r2SCAN+rVV10 predicts that the reaction O-TaCl4* + BEt3 → O-TaEtCl3* + BEt2Cl (ligand swap with a co-reactant; following O-H* + TaCl5 → O-TaCl4* + HCl; the grafted Ta is bonded to one O and one OH of the surface) on α-cristobalite SiO$_2$(101) surface with a single-silanol density of 4.9 nm⁻² (1.63 nm² cell) has a formed Ta-C bond length in the final state (FS) of 2.13 Å.